With ab initio molecular dynamics (r2SCAN, at a learned potential's melting point), we obtain for Nb3B2 [P4/mbm] (temperature: melting, phases: both) (remark: with its light atoms made heavier) a mean diffusion coefficient of the melt's atoms at the calculated melting point, by ab initio dynamics of 2.5 10⁻⁵ cm²/s.